Task: estimate the r2SCAN+rVV10, calibrated result for SnOF2 (Pnma).
Answer: ¹¹⁹Sn Mössbauer isomer shift 0.10 mm/s